Computed values

With GGA-PBEsol, we obtain for Sc substituting for Ta (Sc_Ta) in MgTaTi in No. 129 (site fraction 1/8) a density of states N(E) averaged over approximately E_F ± 0.4 eV of 1.033 states/eV per atom. With MS-PBEl, we obtain for MgY2Ag5 in I4/mmm a density of states N(E) averaged over approximately E_F ± 0.4 eV of 0.496 states/eV per atom. Calculations on Hf substituting for Ti (Hf_Ti) in Co3Ru3TiW in No. 115 (site fraction 1/4) with HSE yield a density of states N(E) averaged over approximately E_F ± 0.4 eV of 0.647 states/eV per atom. With HSE12s, we obtain for Au substituting for Pt (Au_Pt) in A15 Mo3Pt (site fraction 1/8) a density of states N(E) averaged over approximately E_F ± 0.4 eV of 0.808 states/eV per atom. With r²SCAN, we obtain for a neutral Rh antisite on the Nb site (Rh_Nb) in MoNbRhTa in No. 216 (supercell size: 32 atoms) a density of states N(E) averaged over approximately E_F ± 0.4 eV of 0.770 states/eV per atom. Calculations on a neutral Sn vacancy in Sr5Ga2Sn in Fmmm (32-atom cell) with GGA-PBEsol yield a density of states N(E) averaged over approximately E_F ± 0.4 eV of 0.903 states/eV per atom. With HSE, we obtain for Ag15Au6Ni2Zn10 in No. 8 (dopants close together) a density of states N(E) averaged over approximately E_F ± 0.4 eV of 0.259 states/eV per atom. With GGA-PBEsol, we obtain for Mg substituting for Zn in SrZnSn in P63/mmc (1 in 8) a density of states N(E) averaged over approximately E_F ± 0.4 eV of 0.249 states/eV per atom.